Simulation summary

ZnTe, N replacing Te (NTe)
functional: r²SCAN+rVV10 with HSE06 band edges
remark: this method missed its lab check
most positive stable charge state: 0.00 e
lowest stable net charge: -1 e

cubic Cu in Fm-3m, substitutional P impurity (PCu)
functional: LAK + defect scattering theory
specific residual resistivity (dilute limit): 7.21 μΩ cm per at.%

a-InGaZnO (In:Ga:Zn = 1:3:6), Zn atom (bonded to 4 O; 3.99 Å from the defect) at interstitial H (charge -1; as a hydroxyl; nearest metals Ga at 2.4 Å, Zn at 2.5 Å, Zn at 2.6 Å, Zn at 2.7 Å and Ga at 2.9 Å)
functional: r2SCAN
remark: such values missed their lab check; a learned potential made the glass; metals trap two of the electrons, and in HSE06 such forms are almost never as stable as charge +1; includes a lasting rearrangement of the glass
C_Q(⁶⁷Zn): -12.4 MHz
asymmetry ηQ of the quadrupole coupling tensor: 0.31

H/Si(001)-(2×1), reaction H* + H* → H2(g) (recombinative desorption) at neighbouring atoms of two dimers in one row (Si-H and Si-H), 2.36 nm² simulation cell
functional: RPBE//r²SCAN+rVV10
remark: not checked against measurements
reaction energy with products at infinite separation: 2.09 eV
ΔE_rxn (adsorbed products, before desorption): 2.11 eV
ΔE_des of the gaseous product: -0.02 eV

(2×1) Ge(100) with one hydrogen atom chemisorbed on each atom of the surface dimers, etch step (*Ge)GeF3 + H2O(g) → *GeH + GeF3(OH)(g) (H2O breaking the last Ge-Ge back bond; once the site has reacted with 2 HF), lateral cell size: 1.28 nm²
functional: r²SCAN+rVV10
remark: not checked against measurements; may include the relief of strain in an etched pit
net energy change from isolated reactants to isolated products: 0.62 eV
reaction energy ΔEr (free reactants to adsorbed products, desorption excluded): 0.14 eV
E_des of the gaseous product: 0.48 eV

the reaction WOBr* → WO* + Br* on W(110)
functional: rev-vdW-DF2
W-Br bond length in the transition state (breaking bond): 3.35 angstrom
absolute value of the transition-state imaginary frequency, frozen slab: 63 cm⁻¹
net Bader charge on the adsorbate in the activated complex: -1.00 e
zero-point energy contribution to the forward activation barrier: -0.01 eV

capture of a free electron by vapor-phase PH(SiH3) with dissociation to PH⁻ + SiH3
functional: r²SCAN-D4//ωB97X-D3(BJ)
remark: not checked against measurements
reaction threshold energy from thermochemistry at 0 K: 1.76 eV

amorphous Ga2O3, Ga atom (neighbours O at 1.92, 1.96, 1.97, 2.09, 2.14 and 2.17 Å; nearest metal Ga at 3.08 Å; 4.97 Å from the defect) at interstitial H (charge 0; as a hydroxyl; nearest metals Ga at 2.4 Å, Ga at 2.6 Å, Ga at 2.6 Å, Ga at 3.2 Å and Ga at 3.2 Å)
functional: HSE06 on r²SCAN geometries
remark: not checked against measurements; a learned potential made the glass; this method's Ga and In couplings were 30 to 70% too small in two measured radicals; the isotropic part lacks core polarization; this form is never the stable one in HSE06
Fermi contact term of the ⁶⁹Ga nucleus: 224 MHz
⁶⁹Ga hyperfine tensor principal component with the smallest absolute value: 219 MHz
gallium-69 principal hyperfine parameter A of intermediate magnitude: 220 MHz
largest-magnitude principal component of the gallium-69 hyperfine interaction: 233 MHz

Si–N bond cleavage by H3PO4 together with H3O⁺ in the silicon nitride cluster model Si(NH2)2(OH)-NHSiH3 in aqueous solution, 3 extra explicit H2O, [preassociated etchant] = 1 M, associative mechanism
functional: ωB97M-V/C-PCM//B3LYP-D4
remark: this method missed its lab check; probably overstates the barrier, as another protonated group would leave first; ωB97M-V's Si-N barriers are far below those from measured etch rates
activation free energy at 25 °C (largest rise from the reactants or any earlier minimum): 63.9 kJ/mol
log10 of the per-bond transition state theory rate in s⁻¹ at 25 °C with 1 M preformed etchant complex: 1.6

the reaction SiH3N(C(CH3)(NCH3))(CH3)* → SiH2N(C(CH3)(NCH3))(CH3)* + H* on Si-terminated NiSi2(111)
functional: harmonic transition-state theory on rev-vdW-DF2
remark: this method missed its lab check on barriers; it probably has a faster way to split
log10 k_fwd (s⁻¹) at 200 °C: 11.6
log10 k_fwd (s⁻¹) at 300 °C: 11.8
log10 k_fwd (s⁻¹) at 400 °C: 12.0
log10 of the reverse reaction rate per site in s⁻¹ at unit coverages and 300 °C: 5.1
log10 of the reaction probability per gas-surface collision at 300 °C: 0.0

polar orthorhombic (Pca21) Hf0.5Zr0.5O2, (101) film at +2% biaxial strain, one quasi-random Hf16Zr16O64 cell
functional: r²SCAN+rVV10
average dynamical charge of Hf, Born (transverse): 5.25 e
average dynamical charge of Zr, Born (transverse): 5.34 e
average dynamical charge of O, Born (transverse): -2.65 e

an isolated pair of neutral Ne and Hf atoms, lowest electronic state found, relative to the separate atoms
functional: scalar-relativistic PBE0
remark: not checked against measurements
potential energy of interaction with the atoms 0.25 Å apart: 6888.1 eV
potential energy of interaction with the atoms 0.3 Å apart: 4439.8 eV
potential energy of interaction with the atoms 0.35 Å apart: 2940.3 eV
potential energy of interaction with the atoms 0.4 Å apart: 2021.4 eV
potential energy of interaction with the atoms 0.45 Å apart: 1436.8 eV
potential energy of interaction with the atoms 0.5 Å apart: 1044.6 eV